DFT (PBEsol) run on tetragonal Cu3SnTe4 (space group No. 121) finished: energy of formation = -0.10 eV per atom
r²SCAN+D3(BJ)-ATM run on orthorhombic Cd2Zn3S3Se2 (space group No. 44), +3% (010) biaxial strain finished: volume = 23.6 Å³ per atom
PET-MAD-S 1.6 (machine-learned potential) run on cubic ZnS finished: mean lattice thermal conductivity at 300 K = 44.38 W/(m K), mean lattice thermal conductivity at 300 K with a single isotope of each element = 51.56 W/(m K) [measured: thermal conductivity = 26.6 W/(m K) (sphalerite, single crystal, 273 K)]
DFT-LDA run on trigonal Al3N2P (space group No. 156) finished: volume = 12.9 Å³ per atom